Q: What does TM give for W_Ta in a sheet of TaMoS₂Te₂ (1 in every 6 substituted)?
A: The density of states within about 0.4 eV of the Fermi energy is 0.555 states/eV per atom.